Calculated properties

V2GaC in P63/mmc (at 300 K) was studied in r²SCAN, where its cubic-to-harmonic force ratio in percent at classical thermal displacements equals 13, its percentage share of four-phonon interactions in the scattering of heat-conducting phonons equals 7 and its percentage contribution of tunneling to thermal conductivity equals 0.00.

monoclinic TiZr₄Pb₅O₁₅ in Cm, No. 8 was studied in HSE06, where its ε_inf equals 5.20, its refractive index equals 2.28, its birefringence magnitude equals 0.071, its below-gap reflectance equals 0.152 and its electronic polarisability equals 50.0 Å³ per formula unit.

Within r²SCAN, monoclinic Nb₂O₂F₃ in C2/c, No. 15 is found to have an axial thermal expansivity (1/a)(da/dT) at 300 K of 3.5 ×10⁻⁶ K⁻¹, an axial thermal expansivity (1/b)(db/dT) at 300 K of -0.4 ×10⁻⁶ K⁻¹ and a coefficient of thermal expansion (CTE) in the c direction at 300 K of 2.7 ×10⁻⁶ K⁻¹.

Within r²SCAN, cubic Cr₂AgSe₄ in Fd-3m, No. 227 (T/K = 300) is found to have a frequency below which phonons contribute 50% of κL in 100 nm grains of 45 cm^-1 and a frequency below which phonons contribute 90% of κL in 100 nm grains of 126 cm^-1.

P-type transport in monoclinic WBa₂O₃F₄ in Cc, No. 9 was studied in r²SCAN + spin-orbit coupling (remark: The holes are so heavy that they may hop rather than move in bands, which the calculation assumes), where its Seebeck coefficient S at T = 300 K and doping concentration 1e+18 cm⁻³ equals 785 μV/K, its Seebeck coefficient S at T = 300 K and doping concentration 1e+19 cm⁻³ equals 586 μV/K, its Seebeck coefficient S at T = 300 K and doping concentration 1e+20 cm⁻³ equals 388 μV/K and its Seebeck coefficient S at T = 300 K and doping concentration 1e+21 cm⁻³ equals 188 μV/K.

tetragonal Sc₂Ca₂Si₂O in I4/mmm, No. 139 (T/K = 600) was studied in r²SCAN (remark: metallic, and in good metals electrons carry most of the heat; the lattice part leaves out scattering by electrons, so may be too high), where its lattice thermal conductivity along the a axis within a single 100 nm grain equals 3.7 W/mK, its κL ∥ b (within one 100 nm grain) equals 3.7 W/mK and its lattice contribution to the thermal conductivity along c within one grain of size 100 nm equals 1.4 W/mK.

Within r²SCAN, monoclinic PbGeP₂O₈ in C2/c, No. 15 (T/K = 600) is found to have a phonon thermal conductivity (κph) of 1.1 W/mK, a phonon thermal conductivity of the isotopically pure crystal of 1.1 W/mK, a lattice thermal conductivity at a crystallite size of 100 nm of 1.1 W/mK, a thermal diffusivity of the lattice of 0.39 mm²/s, an isochoric volumetric heat capacity of 2.84 MJ/(m³ K) and an anharmonic phonon linewidth as a percentage of phonon frequency (weighted by heat capacity) of 6.8.

hexagonal Sn₃La₅Br in P6₃/mcm, No. 193 was studied in r²SCAN, where its one-dimensional r.m.s. amplitude of vibration of lanthanum atoms at 0 K equals 0.040 angstrom, its one-dimensional r.m.s. amplitude of vibration of tin atoms at 0 K equals 0.041 angstrom and its one-dimensional r.m.s. amplitude of vibration of bromine atoms at 0 K equals 0.044 angstrom.